Calculated properties

transition-state theory on r2SCAN on r2SCAN+rVV10 geometries run on amorphous SiO2 of low density, one CO2 molecule (remark: not checked against measurements; the glass is a bond-switching model; uncertain by an order of magnitude or more; a real film may be far more permeable; in some cells what the saddle joins is unconfirmed, or a lower path may be missing, or the top is approximate, as no saddle converged, or one of the path's saddles is unconfirmed, so the barrier may be too low) finished: log10 permeability in mol/(m s Pa) at 200 °C (dilute-gas limit, median of 5 cells) = -15.4, log10 permeability in mol/(m s Pa) at 400 °C (dilute-gas limit, median of 5 cells) = -15.2, log10 permeability in mol/(m s Pa) at 900 °C (dilute-gas limit, median of 5 cells) = -14.8
HSE06 on r2SCAN+rVV10 geometries run on zinc blende Al0.67Sc0.33N doped with Ti on 12.5% of cation sites, charge-compensated by cation vacancies on 4.17% of cation sites, stress-free, one quasi-random Al24Sc16Ti6N48 cell (remark: not checked against measurements) finished: E − Ewz = 151.0 meV per formula unit
r2SCAN+rVV10 run on a-HfO2 with an OH site density of 6.7 sites/nm², ethanethiol adsorbed, 1.19 nm² cell (remark: one patch of a glass that a learned potential made) finished: d_min(S_molecule–Hf_surface) = 2.97 angstrom, adsorbate net charge from Bader analysis = 0.03 e
HSE06 (relaxed in HSE06) run on Cl on O's site in amorphous In-Ga-Zn oxide (In:Ga:Zn = 1:3:2), at an O site originally bonded to Ga at 1.85 Å, In at 2.06 Å, In at 2.12 Å, Zn at 2.47 Å (remark: a learned potential made the glass; not checked against measurements; one site in one model) finished: reaction energy for filling the oxygen vacancy with ½Cl2 (charge state 0 → +1, Fermi level at the CBM, negative if favorable) = -0.60 eV, reaction energy for filling the oxygen vacancy with ½Cl2 (charge state +2 → +1, Fermi level at the CBM, negative if favorable) = -1.85 eV
B3LYP-D4/C-PCM run on the first transition state in the aqueous cleavage of the Si-O bond of Si(CH2SiH3)(OH)2-OSiH3 (a cluster model of a low-k film or a silane's monolayer) by water, 3 further explicit waters, in pure water, associative path; at this point: Si-O forms and 2 H transfers finished: interatomic distance r(Si-O) for the bond to the departing group = 1.766 angstrom, imaginary frequency (absolute value) = 680 cm^-1, Si···O distance for the bond being formed = 1.835 angstrom, ∠(incoming group···central atom–leaving group) = 174 °
r2SCAN-D4//ωB97X-D3(BJ) run on the gas-phase ion-pair formation e⁻ + Si(allyl)Me3 → Si(allyl)Me2⁺ + CH3⁻ + e⁻ (remark: not checked against measurements) finished: 0 K thermochemical limit for the reaction = 9.63 eV
r2SCAN run on amorphous In-Ga-Zn oxide (In:Ga:Zn = 3:2:1), In atom (with a share of the trapped electrons; neighbours O at 2.13, 2.17 and 2.18 Å; nearest metal In at 2.87 Å; 2.81 Å from the defect) at interstitial H (charge -1; as a hydroxyl; nearest metals Zn at 2.5 Å, Ga at 2.5 Å, In at 2.7 Å, In at 2.8 Å and Ga at 3.0 Å) (remark: a learned potential made the glass; metals trap two of the electrons, and in HSE06 such forms are almost never as stable as charge +1) finished: change in s-orbital occupation in the atomic sphere relative to the same atom in the defect-free structure = 0.18
transition-state theory on ωB97M-V//r2SCAN+rVV10 run on a-Al2O3 with an OH site density of 7.2 sites/nm², reaction [C6H6N]* + Mo(MeCp)(CO)2(NO) → [C6H6N]Mo(MeCp)(CO)(NO)* + CO (Mo(MeCp)(CO)2(NO) = dicarbonyl(methylcyclopentadienyl)(nitrosyl)molybdenum) at a full inhibitor layer of aniline (bound by aniline + OH* → C6H6N* + H2O; 4.5 per nm²), less one molecule per cell,, 1.11 nm² cell, gas at 10 Pa (remark: not checked against measurements; an unconfirmed saddle; one patch of a glass that a learned potential made; the slab has a lower form; with estimated vibrations) finished: log10 of the net rate per site in s⁻¹ at 150 °C, for this reaction in the absence of competing ones = -16.4, log10 of the net rate per site in s⁻¹ at 250 °C, for this reaction in the absence of competing ones = -13.8, log10 of the net rate per site in s⁻¹ at 350 °C, for this reaction in the absence of competing ones = -12.0